Simulation summary

According to PBEsol+DMFT, Sr2ZrMnO6 [No. 225] (remark: not the ground state) has a largest persistent d-electron local moment in the paramagnet of 2.930 μ_B and a maximum equal-time d-shell moment of 3.135 μ_B.
According to PBEsol+DMFT, Fe5SiAs [No. 123] has a largest persistent d-electron local moment in the paramagnet of 1.989 μ_B and a maximum equal-time d-shell moment of 2.381 μ_B.
At the PBEsol+DMFT level, Ag2TiInO4 [No. 12] (lattice parameters set to Ag2CrInO4 values) shows a largest persistent d-electron local moment in the paramagnet of 0.823 μ_B, a maximum equal-time d-shell moment of 1.334 μ_B and an effective mass enhancement of 4.556.
At the PBEsol+DMFT level, ScTiMn4 [No. 216] shows a largest persistent d-electron local moment in the paramagnet of 0.615 μ_B, a maximum equal-time d-shell moment of 2.107 μ_B and an effective mass enhancement of 1.639.
At the PBEsol+DMFT level, Ti3MoRu2 [No. 123] shows a largest persistent d-electron local moment in the paramagnet of 0.180 μ_B, a maximum equal-time d-shell moment of 1.782 μ_B and an effective mass enhancement of 1.135.
At the PBEsol+DMFT level, CoGa [No. 166] shows a largest persistent d-electron local moment in the paramagnet of 0.205 μ_B, a maximum equal-time d-shell moment of 1.370 μ_B and an effective mass enhancement of 1.491.
According to PBEsol+DMFT, NbMoSeTe3 [P3m1] (+3% biaxial strain in the (0001) plane) has a largest persistent d-electron local moment in the paramagnet of 0.351 μ_B, a maximum equal-time d-shell moment of 1.809 μ_B and an effective mass enhancement of 1.216.
At the PBEsol+DMFT level, Ru2Ir [P63/mmc] shows a largest persistent d-electron local moment in the paramagnet of 0.089 μ_B, a maximum equal-time d-shell moment of 1.584 μ_B and an effective mass enhancement of 1.127.